Calculated properties

Task: estimate the r2SCAN result for I at a vacancy trap on the Cu sublattice of CuAl2 (copper dialuminide) in I4/mcm, tetragonal (I next to 3 Cu and 10 Al, one Al atom moved from its own site to a site of Cu) (remark: not checked against measurements; the small cell strains the interstitial, raising its energy).
Answer: binding energy of interstitial iodine to the vacancy excluding ZPE (positive for attraction) 2.14 eV and E_b of interstitial I to the vacancy (with ZPE, E_b > 0 for attraction) 2.15 eV

Q: What does r2SCAN give for vacancy-trapped iodine in W (tungsten) in Im-3m, cubic (I next to 14 W) (remark: not checked against measurements; the small cell strains the interstitial, raising its energy)?
A: The binding energy of interstitial iodine to the vacancy excluding ZPE (positive for attraction) is 13.03 eV and the E_b of interstitial I to the vacancy (with ZPE, E_b > 0 for attraction) is 13.05 eV.